Compound; Space group; System; Functional; Remark; Result
zinc-blende gallium phosphide; F-43m; Si-Si pair (SiGa–SiGa), charge +1, spin 1/2, about C2v symmetry, nucleus: Ga with 4 P at 2.34 to 2.37 Å, 3.86 Å from the atom with the most spin, mean of 2 alike; DD-PBE0 on HSE06 geometries; the isotropic part lacks core polarization; "isotropic hf interaction constant a of ⁶⁹Ga 238 MHz; anisotropic part (A∥ − a_iso)/2 of the ⁶⁹Ga hyperfine interaction 8.22 MHz"
titanium disilicide; Cmcm; I interstitial migration, at rest I takes a site of Si and pushes that atom out, at the highest saddle for diffusion in three dimensions, I next to 2 Ti and 5 Si, host Si displaced off the lattice sites; DFT-r2SCAN; rough, from a coarse k-mesh; relaxation volume 49.9 Å³
hydroxylated Y2O3 (bixbyite) (111), 3.1 bridging OH/nm^2; -; reaction O-H* + ZnEt2 → O-ZnEt* + C2H6 (first ligand exchange), 1.94 nm² cell; r2SCAN+rVV10; -; "d(H–C) at the TS (bond formed) 1.38 Å; d(Zn–O) at the TS (bond formed) 2.93 Å; transition-state interatomic distance of the O–H bond broken in the reaction 1.30 Å; transition-state interatomic distance of the Zn–C bond broken in the reaction 2.18 Å; lower bound on the TS imaginary frequency 1235 cm⁻¹"
α-cristobalite SiO2(101) with 4.9 single silanols per nm²; -; "band of the Zr-O stretch of O bonded to Hf and Zr (mixed with the Zr-N stretch of N bonded to two C and Zr; Hf-O stretch of OH bonded to Hf and Zr; one mode per cell) at the reacting site after the step Hf-O-H* + Zr(NMe2)4 → Hf-O-Zr(NMe2)3* + HNMe2 (earlier: HfCl4 binds at O-H and loses Cl as HCl, then H2O replaces the grafted group's Cl with OH, releasing HCl (three times)), 1.6 nm² cell"; r2SCAN+rVV10; "the product may have lower forms; less sure, as it couples to atoms that were held"; fraction of the band's vibrational character from the assigned motion 28 %
diamond cubic silicon; -; Al-Se pair (AlSi–SeSi), net spin 0 μB at charge +1 and 1 μB at charge 0; DD-r2SCAN; such values missed their lab check; "FWHM at 0 K of the luminescence from electron capture by a centre of charge +1 0.07 eV; emission FWHM at 0 K for hole capture in charge state 0 0.08 eV"
(Si, Ti)-codoped t-HfO2 (P42/nmc) with dopants on 6.25% and 6.25% of cation sites, respectively; -; stress-free, one quasi-random Hf28Si2Ti2O64 cell; r2SCAN+rVV10; the tetragonal cell is distorted, and is tetragonal only on average; ρ 9.769 g/cc
beta-silicon nitride; -; Mg-Ti pair (MgSi–TiSi), net spin 1 μB at charge -1 and 0 μB at charge -2; DFT-HSE06; "from an extrapolated curve; such values missed their lab check"; "relaxation energy in charge state -1, from the equilibrium geometry of charge state -2 0.77 eV; HR factor, q = -1, starting at the q = -2 geometry 10"
a 3-atom Zn cluster on bare Ge(100), with buckled dimers (p(2×2)); -; lowest form found, unreacted with the surface; rev-vdW-DF2; "the same calculation in r2SCAN+rVV10 missed its lab check; may include a change of the surface itself"; "−E_form per atom of the adsorbed cluster, relative to isolated adatoms (positive = stable) 0.11 eV; ΔE for detaching one adatom to infinite separation on the surface 0.28 eV; E/atom above the bulk metal 0.14 eV; average energy per atom needed to remove all atoms of the cluster from the surface to vacuum as free atoms 0.97 eV"
Al3Ta deposition on Al-terminated Al3Ta(110) by thermal ALD with alternating exposures to first Ta(CH3)3Cl2 and then AlH3(N(CH3)3); -; doses: 10 Pa for 2 s then 100 Pa for 10 s, with 5 s purges; a mean-field microkinetic model on optB88-vdW//rev-vdW-DF2 (worse than guessing on published processes); "this model missed its lab check; growth from the precursor alone may be false; the model has no sink for the precursor's carbon, so any that stays limits growth; some by-products' volatility is assumed; saturation is unsure, as dense layers rebuild the surface; no growth of Al3Ta; that may be false, as this functional puts deposition too far uphill; the co-reactant alone keeps depositing its own metal; not yet steady"; net growth per cycle (GPC) of Al at 100 °C 0.011 atoms/nm²
gaseous CF3CH2OH; -; name: 2,2,2-trifluoroethanol; binary-encounter-Bethe (BEB) theory on G0W0 levels//ωB97X-D3(BJ); not checked against measurements; "total electron-impact ionization cross section at 12 eV 0.00145 Å²; total electron-impact ionization cross section at 15 eV 0.232 Å²; total electron-impact ionization cross section at 20 eV 1.41 Å²; total electron-impact ionization cross section at 30 eV 4.25 Å²; total electron-impact ionization cross section at 50 eV 7.42 Å²; total electron-impact ionization cross section at 70 eV 8.71 Å²"
monoclinic hafnium oxide; -; Mg-Y pair (MgHf–YHf), in its lowest form at each charge; DD-r2SCAN; not checked against measurements; "relaxation volume for q = -1, EF at the VBM 8.3 Å³; relaxation volume (charge state -1, electron reservoir at the CBM) 7.1 Å³; strain derivative of the defect formation energy, dE_f/dε, for biaxial tension in the (001) plane, q = -1, EF at the VBM -159 meV/%; dE^f/dε under [100] uniaxial tension, charge state -1, EF = EV -157 meV/%"
aqueous species Cu(C6H18N4)⁺; -; "roughly tetrahedral, singlet, ligand bound by 4 amine N; ligand, in any protonation state: triethylenetetramine"; B3LYP-D4/C-PCM with no outer waters; -; "minimum bond length between Cu and the ligand's amino N 2.048 Å; longest Cu–N(amine) distance of the ligand 2.290 Å"
Si0.5Ge0.5(100)-(2×1), with one H on each dimer atom, then modified (H replaced by Cl: 0.8 per nm²); -; recoil ejection of SiCl from the surface, kick along the outward normal to the group SiCl as a whole, which has 3 Si-Ge bonds to the surface and whose Si lies 1.94 Å below the highest atom, 1.22 nm² cell at 0 K; DFT-r2SCAN; on a coarse k-mesh that may miss the band edges; computed energy gap of the slab prior to the recoil event 1.69 eV
zinc-blende indium phosphide; -; Cr replacing In (CrIn), neutral, 3 unpaired electrons, 1e20 defects/cm³; r2SCAN + T-matrix and Boltzmann transport; "this method missed its lab check; leaves out scattering by the defect's spin or reorientation; rough, as its electronic state depends on the k-points"; "kL (T = 300 K, boundary scattering length 20 nm) 3.37 W m⁻¹ K⁻¹; kL (T = 300 K, boundary scattering length 100 nm) 6.17 W m⁻¹ K⁻¹; kL (T = 300 K, boundary scattering length 1000 nm) 8.69 W m⁻¹ K⁻¹"
the gas-phase ligand exchange Ti(CH3)3F + Al(CH3)3 → Ti(CH3)4 + Al(CH3)2F; -; -; collision-limit rate theory on CCSD(T)//ωB97X-D3(BJ); "not checked against measurements; no saddle was found, and the real rate may be far lower"; "upper bound on log10(k∞/cm³ molecule⁻¹ s⁻¹) at 100 °C -13.2; upper bound on log10(k∞/cm³ molecule⁻¹ s⁻¹) at 200 °C -12.3; upper bound on log10(k∞/cm³ molecule⁻¹ s⁻¹) at 300 °C -11.7; upper bound on log10(k∞/cm³ molecule⁻¹ s⁻¹) at 400 °C -11.3"
(V_O + F) near the interface of monolayer WSe2 with an overlying amorphous Al2O3 film; -; 1.7 Å into the amorphous Al2O3 from interface 1; HSE06+D3(BJ); one site in one model; "integrated spin density in charge state +1 0.00 Bohr magnetons; shortest bond distance from the F atom, to a neighbouring Al, charge state +1 1.744 Å; IAO-based partial atomic charge on F at total charge +1 -0.47 e"
amorphous In-Ga-Zn oxide (In:Ga:Zn = 4:2:3); -; "O atom (bonded to 2 In, 1 Ga and 1 Zn; 2.67 Å from the defect) at an O vacancy holding two H (charge 0; as two H on metals; the missing O was bonded to 1 In, 1 Ga and 2 Zn; nearest metals Ga at 1.6 Å, Zn at 1.9 Å, In at 2.5 Å, Zn at 2.7 Å and Zn at 3.4 Å)"; DFT-r2SCAN; "not checked against measurements; a learned potential made the glass; with the core hole its sign may differ"; "initial-state O 1s core-level binding energy shift relative to the O average in the defect-free film 0.09 eV; O 1s binding energy shift in the initial-state approximation, relative to the same atom without the defect -0.10 eV"
purple plague; Fm-3m; freestanding 1.06 nm thick membrane with (110) surface orientation, made, 5 atomic layers; DFT-r2SCAN; this method missed its lab check on elements' work functions; work function Φ 4.66 eV
nickel monosilicide; Pnma; C interstitial migration, at the highest saddle for diffusion in three dimensions, C next to 3 Si and 3 Ni; DFT-r2SCAN; rough, from a coarse k-mesh; relaxation volume 7.1 Å³
V_In with 2 added H near the a-HfO2/a-In2O3 interface; -; 3.0 Å into the amorphous In2O3 from interface 1; DFT-r2SCAN; "one site in one model; this method missed its lab check"; "r(O-H) at charge +1 1.023 Å; oxygen–hydrogen harmonic stretching wavenumber, charge state +1 2547 cm⁻¹; O-H stretch wavenumber with anharmonic correction, charge +1 1925 cm⁻¹; harmonic O–²H stretching frequency, charge state +1 1854 cm⁻¹; anharmonic O-D stretching frequency, charge state +1 1522 cm⁻¹"
tantalum arsenide; I41md; freestanding 1.17 nm thick membrane with (001) surface orientation, made, 8 atomic layers, unlike faces with the top one Ta-terminated, with 8.4 N atoms/nm² adsorbed in an ordered layer on the top face; DFT-r2SCAN; -; Fermi-level DOS normalized per conductor atom 0.381 states/(eV atom)
amorphous In-Ga-Zn oxide (In:Ga:Zn = 2:1:1); -; "O atom (bonded to 2 In, 1 Ga and 1 Zn; 2.86 Å from the defect) at interstitial H (charge -1; as H on metal; nearest metals In at 1.8 Å, In at 2.1 Å, In at 2.8 Å, Ga at 3.1 Å and In at 3.2 Å)"; DFT-r2SCAN; "such values missed their lab check; a learned potential made the glass; usually not the lowest form at this charge"; "¹⁷O quadrupole coupling constant (C_Q) -3.32 MHz; electric field gradient asymmetry parameter 0.49"
amorphous Al2O3 film on amorphous InGaZnO4; -; "Ga atom (bonded to 1 N at 1.78 Å and 2 O at 1.78 to 1.79 Å; bonded to the added N; 0.8 Å into the amorphous InGaZnO4 from the interface) at an O vacancy with 2 N in place of 2 O beside it (charge 0; 0.6 Å into the amorphous InGaZnO4 from the interface) in a stack"; r2SCAN ΔSCF on HSE06 geometries; "atoms' shifts narrowly missed their lab check; one small model of the interface; includes a wider rearrangement of the stack"; core-level shift (CLS) of Ga 2p from its mean binding energy inside the pristine (defect-free) amorphous InGaZnO4 0.12 eV
MoBr4* + H* → MoBr3* + HBr* on Si-terminated Mo3Si(110) with a H precoverage of 14.8 per nm²; -; 1.35 nm² cell; harmonic transition-state theory on RPBE//rev-vdW-DF2; "the layer rearranges into a higher form than its reference, and a lower one may exist; an adsorbed state may be short-lived; the barrier may be too high, as the path starts above the reactants' lowest state; may be too fast, as any rise to the separated fragments isn't counted"; "common logarithm of the rate constant of the forward reaction in s⁻¹ per site, at 200 °C and unit coverages -6.5; common logarithm of the rate constant of the forward reaction in s⁻¹ per site, at 300 °C and unit coverages -3.1; common logarithm of the rate constant of the forward reaction in s⁻¹ per site, at 400 °C and unit coverages -0.6"